Simulation summary

crystal, space group, method, density of states within about 0.4 eV of the Fermi level [states/eV per atom]
SrCa2LaRu, No. 123, MGGAC, 0.858